Computed values

Crystal  Symmetry  observed  Functional  Bulk modulus [GPa]
InSn2Sb  I-42d  -  r2SCAN+rVV10  42
spinel MgRh2O4  -  -  r²SCAN  188
AlTi2O4N  Cmcm  -  r²SCAN  205
La2CuAlO6  R-3, no. 148  -  r2SCAN+U  181
Mn3Al4Ge2  Fdd2, no. 43  -  r²SCAN  84
lutetium oxide fluoride  F-43m, no. 216  -  r²SCAN  170
Ca2GeSe3  Cm, no. 8  -  r2SCAN+rVV10  44
sodium holmium tetrafluoride  C2, no. 5  -  r²SCAN  73
tantalum(IV) carbide  P63/mmc, no. 194  TaC (Fm-3m): bulk modulus = 330 GPa (298 K, isothermal)  PBEsol  335
Tl2AgGa3Al4S12  P1, no. 1  -  r²SCAN  25
α-Ta2C  P-3m1  -  r²SCAN  273
LuCuTe2  P3m1, no. 156  -  r²SCAN  56
Cu13Mg6Co4Sb3O26  R3, no. 146  -  r2SCAN+U  137
TiTa3  Fm-3m  -  r²SCAN  169
NaCr(SeO3)2  P3, no. 143  -  r2SCAN+U  42
CsTiBO4  F-43m  -  r²SCAN  131